Computed values

Ag3TaSSe3 in R3m, -1% biaxial strain in the (11-20) plane | HSE06 hybrid DFT | theoretical E_g (direct): 3.076 eV | hole effective mass (harmonic mean over directions): 0.681 m_e | ΔE vs. the undeformed cell: 0.771 meV atom⁻¹ | average in-plane normal stress (+ tensile, − compressive): -0.370 GPa
Al₅As₄Sb in Imm2, biaxial ε_∥ = +3.6%, (001) plane | HSE06 hybrid DFT | a-axis lattice constant: 4.228 Å | lattice constant b: 21.16 Å | cell parameter along the c axis: 5.564 Å | density ρ: 3.712 g/cm^3 | nearest-neighbor distance averaged over all atoms: 2.505 Å | shortest Al–neighbor distance in the first coordination shell: 2.483 Å